Calculated properties

compound & system & functional & remark & result \\
\hline
aqueous-phase scission of the scandium–oxygen bond in ScCl2(H2O)-OSc(OH)2(H2O) (a molecular model for Sc2O3) by the OH⁻ ion & 3 more waters included explicitly, 1 mol dm⁻³ etchant, proceeds by hydrolysis & LC-ωPBE-D3(BJ)/SMD//B3LYP-D4 & this method missed its lab check; includes the metal's uptake of water; the metal may hold too few waters; forms with a further bridge, which can be much lower, were left out & Gibbs free energy of association of the separated reactants into the reactant complex at 25 °C -122.6 kJ mol⁻¹; ΔG‡ (Sc–O cleavage, 25 °C, vs. separated reactants) -72.5 kJ mol⁻¹; relative Gibbs energy of the post-reaction complex (25 °C, separated reactants as zero) -88.8 kJ mol⁻¹ \\
aqueous-phase Zn–O bond scission by H3PO4 in the Zn(OH)(H2O)2–OGa(OH)2(H2O) cluster model of In-, Ga-, Zn- or Sn-based oxides (IGZO, ITO, etc.) & microsolvated by 3 extra waters, 1 mol/L etchant, metal binds the entering ligand first & LC-ωPBE-D3(BJ)/SMD//B3LYP-D4 & this method missed its lab check; includes the metal's uptake of water; the metal may hold too few waters; forms with a further bridge, which can be much lower, were left out & Gibbs free energy of association of the separated reactants into the reactant complex at 25 °C -49.4 kJ mol⁻¹; Gibbs free energy change at 25 °C from the separated reactants to transition state 1 (Zn-O bond-forming step) -38.3 kJ mol⁻¹; Gibbs free energy change from the separated reactants to the bond-intact intermediate bearing a new non-water ligand on the metal center at 25 °C -69.8 kJ mol⁻¹; relative Gibbs energy of the post-reaction complex (25 °C, separated reactants as zero) -59.3 kJ mol⁻¹ \\
Si–N bond rupture upon HF attack on the silicon nitride model compound SiF3-NHSiH3 in aqueous media & no added explicit waters, c(etchant) = 1 mol dm⁻³, via an associative pathway & ωB97M-V/C-PCM//B3LYP-D4 & this method missed its lab check & Gibbs free energy of association of the separated reactants into the reactant complex at 25 °C 23.2 kJ mol⁻¹; relative Gibbs energy of TS1 (Si-F bond forming and H transfer, 25 °C, separated reactants taken as zero) 85.9 kJ mol⁻¹; free energy of the adduct intermediate relative to the isolated reactants at 25 °C -48.1 kJ mol⁻¹; relative Gibbs energy of the post-reaction complex (25 °C, separated reactants as zero) -15.0 kJ mol⁻¹ \\
aqueous cleavage of the Si-O bond of Si(OH)2-O in the ring Si(OH)2O(SiH2O) (a cluster model of strained SiO2) by two HF & 3 extra explicit H2O, [preassociated etchant] = 1 M, associative mechanism & DLPNO-CCSD(T)/CBS//B3LYP-D4 plus ωB97M-V/SMD solvation & this method missed its lab check & Gibbs free energy of association of the separated reactants into the reactant complex at 25 °C 31.6 kJ mol⁻¹; relative Gibbs free energy of TS1 (Si-F bond forming and 4 H transfers, 25 °C, separated reactants set to zero) 42.0 kJ mol⁻¹; free energy of the adduct intermediate relative to the isolated reactants at 25 °C -8.4 kJ mol⁻¹; relative Gibbs energy of the post-reaction complex (25 °C, separated reactants as zero) -97.0 kJ mol⁻¹ \\
cleavage by HF jointly with H3O⁺ in water of the Si-O bond linking Si(OH)3 and OSi(CH3)3 in a cluster model of a silylated oxide or low-k film & 3 extra explicit H2O, [preassociated etchant] = 1 M, associative mechanism & r²SCAN-D4/SMD//B3LYP-D4 & this method missed its lab check & Gibbs free energy of association of the separated reactants into the reactant complex at 25 °C 16.1 kJ mol⁻¹; relative Gibbs free energy of TS1 (Si-F bond forming and 3 H transfers, 25 °C, separated reactants set to zero) 61.0 kJ mol⁻¹; Gibbs free energy at 25 °C of adduct intermediate Int1 referenced to the infinitely separated reactants 26.6 kJ mol⁻¹; relative free energy of the second transition structure (H transfer) at 25 °C, with the sum of the isolated reactants set to zero 39.2 kJ mol⁻¹; free energy of intermediate 2 (an adduct) with respect to the isolated reactants at 25 °C 33.9 kJ mol⁻¹; G_rel of the 3rd TS (H transfer, T = 25 °C, zero at separated reactants) 36.8 kJ mol⁻¹ \\
wet-etch step in which aqueous H3O⁺ hydrolyzes the Si-C bond of a SiF3-CH2Si(OH)3 cluster representing SiC or SiCO & associative attack at 1 molar etchant, with 3 more water molecules included explicitly & ωB97M-V/SMD//B3LYP-D4 & this method missed its lab check; probably too high, as the hydronium must stay beside the bond & Gibbs free energy of association of the separated reactants into the reactant complex at 25 °C 33.6 kJ mol⁻¹; relative Gibbs energy of TS1 (Si-O bond forming and H transfer, 25 °C, separated reactants taken as zero) 103.6 kJ mol⁻¹; free energy of the adduct intermediate relative to the isolated reactants at 25 °C 74.3 kJ mol⁻¹; free energy of the second transition state (Si–C bond breaking and hydrogen transfer) relative to the isolated reactants at 25 °C 184.9 kJ mol⁻¹; relative Gibbs energy of the post-reaction complex (25 °C, separated reactants as zero) -36.8 kJ mol⁻¹ \\
wet-etch step cleaving the Si-H bond of Si(GeH3)3-H (SiGe cluster model) with HF and H3O⁺ in water & 3 extra explicit H2O, [preassociated etchant] = 1 M, direct route, no adduct & PBE0-D3(BJ)/SMD//B3LYP-D4 & this method missed its lab check & Gibbs free energy of association of the separated reactants into the reactant complex at 25 °C 27.0 kJ mol⁻¹; relative Gibbs free energy of the TS for Si–F formation, Si–H cleavage and 3 H transfers at 25 °C (separated reactants = 0) 108.6 kJ mol⁻¹; relative Gibbs energy of the post-reaction complex (25 °C, separated reactants as zero) -20.0 kJ mol⁻¹ \\
NH3-assisted hydrolysis of the Si–O bond in the SiO2 cluster model Si(OH)F2-OSi(OH)3 in aqueous solution & associative attack at 1 molar etchant, with 3 more water molecules included explicitly & LC-ωPBE-D3(BJ)/SMD//B3LYP-D4 & this method missed its lab check & Gibbs free energy of association of the separated reactants into the reactant complex at 25 °C -14.4 kJ mol⁻¹; relative Gibbs energy of TS1 (Si-O bond forming and H transfer, 25 °C, separated reactants taken as zero) 9.3 kJ mol⁻¹; free energy of the adduct intermediate relative to the isolated reactants at 25 °C -32.3 kJ mol⁻¹; Gibbs free energy of TS2 (Si–O bond cleavage) relative to the separated reactants at 25 °C 25.3 kJ mol⁻¹; relative Gibbs energy of the post-reaction complex (25 °C, separated reactants as zero) -4.6 kJ mol⁻¹ \\
aqueous oxidation of the Si-H bond of SiH-H on an edge of a ten-atom cage cut from silicon and capped with H, as on a (100) face (a cluster model of silicon) by ClO⁻ & stepwise oxidation mechanism, 3 additional explicit waters, etchant concentration 1 mol/L & ωB97M-V/C-PCM//B3LYP-D4 & this method missed its lab check & Gibbs free energy of association of the separated reactants into the reactant complex at 25 °C 34.3 kJ mol⁻¹; free energy of the adduct intermediate relative to the isolated reactants at 25 °C 42.7 kJ mol⁻¹; Gibbs energy of TS II relative to the separated reactants, H–O bond formation, Si–H bond cleavage and O–Cl bond cleavage, 25 °C 88.8 kJ mol⁻¹; relative Gibbs energy of the post-reaction complex (25 °C, separated reactants as zero) -367.4 kJ mol⁻¹ \\
aqueous-phase H2F3⁻ attack cleaving the B–O linkage of a BF2-OSi(OH)3 cluster representing borosilicate glass & associative attack at 1 molar etchant, with 3 more water molecules included explicitly & r²SCAN-D4/SMD//B3LYP-D4 & this method missed its lab check & Gibbs free energy of association of the separated reactants into the reactant complex at 25 °C -9.2 kJ mol⁻¹; Gibbs free energy at 25 °C of adduct intermediate Int1 referenced to the infinitely separated reactants -51.2 kJ mol⁻¹; free energy of intermediate 2 (an adduct) with respect to the isolated reactants at 25 °C -35.6 kJ mol⁻¹; Gibbs energy of the third transition state relative to the separated reactants (B-F forms and B-O breaks, 25 °C) 16.3 kJ/mol; relative Gibbs energy of the post-reaction complex (25 °C, separated reactants as zero) -80.7 kJ mol⁻¹ \\
the aqueous oxidation of the Ge-Ge bond of Ge(OH)2F-GeH3 (a cluster model of germanium) by H2O2 & 3 further explicit waters, etchant at 1 mol/L, multistep oxidation & ωB97M-V/C-PCM//B3LYP-D4 & this method missed its lab check & Gibbs free energy of association of the separated reactants into the reactant complex at 25 °C 21.1 kJ mol⁻¹; free energy of the adduct intermediate relative to the isolated reactants at 25 °C 39.0 kJ mol⁻¹; TS2 free energy relative to the sum of the isolated reactants (Ge-O forms as Ge-Ge and O-O break with H transfer, T = 25 °C) 105.1 kJ mol⁻¹; relative Gibbs energy of the post-reaction complex (25 °C, separated reactants as zero) -344.3 kJ mol⁻¹ \\
the aqueous cleavage of the Si-Ge bond of Si(OH)3-Ge(SiH3)3 (a cluster model of SiGe) by water & 3 further explicit waters, in pure water, associative path & ωB97M-V/SMD//B3LYP-D4 & this method missed its lab check & Gibbs free energy of association of the separated reactants into the reactant complex at 25 °C 4.5 kJ mol⁻¹; Gibbs free energy at 25 °C of adduct intermediate Int1 referenced to the infinitely separated reactants 56.5 kJ mol⁻¹; Gibbs free energy ΔG at 25 °C of the second transition state, in which the Si–Ge bond breaks and H is transferred, referenced to infinitely separated reactants 64.6 kJ mol⁻¹; ΔG of the second intermediate vs. separated reactants (bond broken, new group bound to the center, 25 °C) 31.1 kJ mol⁻¹; relative Gibbs energy of the post-reaction complex (25 °C, separated reactants as zero) -70.3 kJ mol⁻¹ \\